Compound & Space group & Functional & Hole mass (harmonic mean over directions) [m_e] & Shear modulus (Hill average) [GPa] & Young's modulus (Hill average) [GPa] & Elastic constant C11 [GPa] & Elastic constant C12 [GPa] \\
\hline
PbB$_2$GeO$_6$ & R$\bar{3}$, #148 & PBEsol & 1.656 & 57.29 & 150.1 & 293.4 & 94.44 \\